| crystal | case | method | remark | result |
|---|---|---|---|---|
| amorphous In-Ga-Zn oxide (In:Ga:Zn = 1:1:4) | In atom (with a share of the trapped electrons; neighbours O at 2.06, 2.09 and 2.13 Å; nearest metal Zn at 2.76 Å; 1.78 Å from the defect) at an O vacancy (charge 0; the missing O was bonded to 1 In and 2 Zn; nearest metals Zn at 1.6 Å, Zn at 1.7 Å, In at 1.8 Å, Zn at 2.8 Å and In at 3.0 Å) | HSE06 on r2SCAN geometries | such values missed their lab check, which had only other elements; a learned potential made the glass; the sign means little, as η is near 1 | ¹¹⁵In NMR quadrupolar coupling parameter C_Q -166 MHz; EFG tensor asymmetry 0.94 |
| amorphous indium-zinc oxide (5:1 In:Zn) | In atom (bonded to 6 O at 2.12 to 2.40 Å), melt-quench model no. 7, without defects | HSE06 on r2SCAN geometries | such values missed their lab check, which had only other elements; a learned potential made the glass; the sign means little, as η is near 1 | ¹¹⁵In NMR quadrupolar coupling parameter C_Q 232 MHz |
| amorphous In-Ga-Zn oxide (In:Ga:Zn = 2:1:3) | In atom (bonded to 6 O at 2.12 to 2.29 Å), defect-free, quenched sample 4 | r2SCAN | such values missed their lab check, which had only other elements; a learned potential made the glass | ¹¹⁵In NMR quadrupolar coupling parameter C_Q -143 MHz; EFG tensor asymmetry 0.77 |
| amorphous In-Ga-Zn oxide (In:Ga:Zn = 2:1:1) | In atom (bonded to 6 O; 2.52 Å from the defect) at interstitial H (charge +1; as a hydroxyl; nearest metals Zn at 2.5 Å, In at 2.5 Å, Ga at 2.7 Å, In at 2.7 Å and In at 2.9 Å) | LAK on r2SCAN geometries | such values missed their lab check, which had only other elements; a learned potential made the glass; includes a lasting rearrangement of the glass; the sign means little, as η is near 1 | ¹¹⁵In NMR quadrupolar coupling parameter C_Q -197 MHz |
| In-Ga-Zn oxide (amorphous, 5:1:6 metal atomic ratio) | In atom (bonded to 6 O; 2.78 Å from the defect) at interstitial H (charge +1; as a hydroxyl; nearest metals In at 2.6 Å, Zn at 2.7 Å, In at 2.8 Å, In at 2.8 Å and Ga at 2.9 Å) | HSE06 on r2SCAN geometries | such values missed their lab check, which had only other elements; a learned potential made the glass; the sign means little, as η is near 1 | ¹¹⁵In NMR quadrupolar coupling parameter C_Q 223 MHz |
| In-Ga-Zn oxide (amorphous, 10:1:1 metal atomic ratio) | In atom (bonded to 5 O; to 6 O without the defect; 2.96 Å from the defect) at interstitial H (charge -1; as a hydroxyl; nearest metals In at 2.3 Å, Zn at 2.4 Å, In at 2.5 Å, In at 2.7 Å and In at 2.9 Å) | HSE06 on r2SCAN geometries | such values missed their lab check, which had only other elements; a learned potential made the glass; it may ionize in a larger cell; metals trap two of the electrons, and in HSE06 such forms are almost never as stable as charge +1; includes a lasting rearrangement of the glass | ¹¹⁵In NMR quadrupolar coupling parameter C_Q 137 MHz |
| amorphous indium-gallium oxide (1:2 In:Ga) | In atom (bonded to 4 O and 1 H; to 5 O without the defect; 2.12 Å from the defect) at an O vacancy with two H 3.5 and 4.1 Å away (charge 0; as two H on metals; the missing O was bonded to 1 In and 2 Ga; the metals nearest to the vacant site are Ga at 2.0 Å, In at 2.0 Å, Ga at 2.3 Å, In at 3.0 Å and In at 3.5 Å) | HSE06 on r2SCAN geometries | such values missed their lab check, which had only other elements; a learned potential made the glass; the sign means little, as η is near 1 | ¹¹⁵In NMR quadrupolar coupling parameter C_Q -244 MHz |
| In-Ga-Zn oxide (amorphous, 3:1:1 metal atomic ratio) | In atom (bonded to 6 O; 3.88 Å from the defect) at an O vacancy holding one H (charge -1; as H on metal; the missing O was bonded to 2 In and 2 Zn; nearest metals Zn at 1.7 Å, In at 1.9 Å, Zn at 2.2 Å, In at 2.4 Å and Zn at 3.3 Å) | LAK on r2SCAN geometries | such values missed their lab check, which had only other elements; a learned potential made the glass; it may ionize in a larger cell; metals trap two of the electrons, and in HSE06 such forms are almost never as stable as charge +1 | ¹¹⁵In NMR quadrupolar coupling parameter C_Q 234 MHz |